Calculated properties

Within DFT (PBE), LuO3Sc (No. 156) is found to have a mean electron effective mass of 1.03 m_e.

Within DFT-LDA, GeSi2 (C2/m) (-1.5% uniaxial strain along [100]) (remark: doubtful: the gap is so narrow that the bands may be inverted) is found to have a mean electron effective mass of 0.27 m_e.